We ran r2SCAN on Bi2ZrMg [R-3m] (-1% uniaxial deformation along [0001]) and found that its density of states within about 0.2 eV of the Fermi level is 0.323 states/eV per atom and its mean Fermi velocity is 5.380 10⁵ m/s.